{"compound": "InGa2TeSe2", "space_group": "No. 156", "system": "-2% isotropic strain within the (0001) plane", "method": "evGW@r2SCAN", "calculated band gap [eV]": 1.78}
{"compound": "Sr3MnN3", "space_group": "No. 176", "system": "NM calculation", "method": "vdW-DF-cx", "remark": "doubtful: it includes the strain energy of another functional's geometry", "ΔE vs. FM start [meV per Mn atom]": 111.9}
{"compound": "TiAl8", "space_group": "I4/mmm", "method": "EAM (force field)", "VRH shear modulus G [GPa]": 22.53, "isotropic Young's modulus in the Voigt–Reuss–Hill (VRH) scheme [GPa]": 60.46, "single-crystal elastic constant C11 [GPa]": 95.81, "single-crystal elastic constant C12 [GPa]": 43.97, "single-crystal elastic constant C13 [GPa]": 51.50, "single-crystal elastic constant C33 [GPa]": 88.19}
{"compound": "BaPb2Ag3O6", "space_group": "No. 12", "method": "MACE-MPA-0 (machine-learned potential)", "wavenumber of the lowest-lying optical phonon at the Brillouin zone centre (negative if imaginary) [cm-1]": -109.3}